{"compound": "ScCuTe2", "space_group": "C2/m", "method": "HSE06", "calculated least direct gap [eV]": 0.94}
{"compound": "CdInAlTe4", "space_group": "I-4", "method": "HSE06", "calculated least direct gap [eV]": 1.67, "density [g/cm³]": 5.28}
{"compound": "ScUO4", "space_group": "I4/mcm", "method": "HSE06", "calculated least direct gap [eV]": 3.09}
{"compound": "Ag3K3As2", "space_group": "R-3m", "method": "HSE06", "calculated least direct gap [eV]": 1.71}
{"compound": "Au2CsSb", "space_group": "Fd-3m", "method": "HSE06", "calculated least direct gap [eV]": 1.65}
{"compound": "SnHfO4", "space_group": "Pnc2", "method": "r2SCANh", "calculated least direct gap [eV]": 4.71, "density [g/cm³]": 8.35, "energy above competing phases [meV/atom]": 37}
{"compound": "Sn5Cs4", "space_group": "I4mm", "method": "HSE06", "calculated least direct gap [eV]": 0.43}
{"compound": "BeF2", "space_group": "I-42d", "method": "HSE06", "calculated least direct gap [eV]": 10.75}
{"compound": "Hf2O3Cl2", "space_group": "C2/m", "method": "HSE06", "calculated least direct gap [eV]": 6.53, "density [g/cm³]": 4.92, "energy above competing phases [meV/atom]": 74}
{"compound": "ZnPbCs2F6", "space_group": "Fm-3m", "method": "PBE0", "calculated least direct gap [eV]": 7.23, "density [g/cm³]": 5.85, "energy above competing phases [meV/atom]": 5}
{"compound": "rock-salt MgS", "space_group": "Fm-3m", "method": "HSE06", "calculated least direct gap [eV]": 4.86, "density [g/cm³]": 2.67, "observed": "density = 2.68 g/cm³ (cubic, 298 K)"}
{"compound": "FeMnF6", "space_group": "C2", "method": "r2SCAN+U", "calculated least direct gap [eV]": 1.24}
{"compound": "Tl3OI", "space_group": "Pnma", "method": "HSE06", "calculated least direct gap [eV]": 1.76}
{"compound": "KBe4As3", "space_group": "P4/mmm", "method": "HSE06", "calculated least direct gap [eV]": 1.50}
{"compound": "RuRbOF4", "space_group": "C2/m", "method": "r2SCAN+rVV10", "calculated least direct gap [eV]": 1.28}
{"compound": "ordered Hg0.5Zn0.5F2", "space_group": "Cmmm", "method": "HSE06", "calculated least direct gap [eV]": 3.49, "density [g/cm³]": 6.65, "energy above competing phases [meV/atom]": 34}
{"compound": "α-GeTe", "method": "HSEsol", "calculated least direct gap [eV]": 0.90, "density [g/cm³]": 6.26, "energy above competing phases [meV/atom]": 14, "observed": "density = 6.2 g/cm³ (rhombohedral, low-temperature, experimental density)"}
{"compound": "RhCa2H5", "space_group": "P4/nmm", "method": "HSE06", "calculated least direct gap [eV]": 1.40}
{"compound": "ordered In0.5Al0.5BO3", "space_group": "R-3", "method": "HSE06", "calculated least direct gap [eV]": 6.06}
{"compound": "MnCl2", "space_group": "P-1", "method": "r2SCAN+U+rVV10", "calculated least direct gap [eV]": 4.31}
{"compound": "CdCaSiS4", "space_group": "I-4", "method": "HSE06", "calculated least direct gap [eV]": 4.43}
{"compound": "CuBi2CsS4", "space_group": "Cmc21", "method": "PBE", "calculated least direct gap [eV]": 0.54}
{"compound": "KAlTe2", "space_group": "I4/mcm", "method": "HSE06", "calculated least direct gap [eV]": 2.57}
{"compound": "TlNaS2", "space_group": "P63/mmc", "method": "HSE06", "calculated least direct gap [eV]": 1.54}
{"compound": "C2N2Cl4", "space_group": "P21/c", "method": "r2SCAN+rVV10", "calculated least direct gap [eV]": 2.98}
{"compound": "SnMgCu2S4", "space_group": "P-42m", "method": "HSE06", "calculated least direct gap [eV]": 1.37, "density [g/cm³]": 3.96, "observed": "SnMgCu2S4 (I-42m): band gap = 1.6 eV"}
{"compound": "Pd3BrCl5", "space_group": "P-1", "method": "HSE06", "calculated least direct gap [eV]": 2.23}
{"compound": "cristobalite-like GeSe2", "space_group": "I-42d", "method": "HSEsol", "calculated least direct gap [eV]": 2.77, "density [g/cm³]": 4.72, "observed": "GeSe2 (P21/c): band gap = 2.5 eV (crystalline); GeSe2 (orthorhombic): density = 4.345 g/cm³"}
{"compound": "CrMnF6", "space_group": "P-1", "method": "r2SCAN+U", "calculated least direct gap [eV]": 1.28}
{"compound": "LiInF4", "space_group": "Pbcn", "method": "HSE06", "calculated least direct gap [eV]": 6.63}
{"compound": "Sr(BrO3)2·H2O", "space_group": "C2/c", "method": "r2SCAN+rVV10", "calculated least direct gap [eV]": 4.71}
{"compound": "BaSr2B2N4", "space_group": "I4/mmm", "method": "HSE06", "calculated least direct gap [eV]": 3.08}